crystal  symmetry  system  method  remark  net p spin on the atom (in its PAW sphere) [electrons]
monoclinic zirconium oxide  -  Sc–C defect pair (Sc_Zr–C_O), charge +1, spin 1, on the O site with 3 Zr at a mean 2.09 Å, about C1 symmetry, nucleus: O with 1 C at 1.31 Å, 1 Sc at 2.18 Å and 2 Zr at 2.22 to 2.86 Å, 1.31 Å from the atom with the most spin  HSE06 hybrid DFT  -  0.195
ordered Hf0.5Zr0.5O2  Pc, #7  Sc–C defect pair (Sc_Hf–C_O), polar orthorhombic phase, Hf and Zr in alternate (001) planes, charge 0, spin 1/2, on the O site with 2 Hf and 1 Zr at a mean 2.11 Å, about C1 symmetry, nucleus: O with 2 Hf at 2.10 to 2.22 Å and 2 Zr at 2.12 to 2.34 Å, 4.64 Å from the atom with the most spin  HSE06 hybrid DFT  this charge is never the stable one  0.006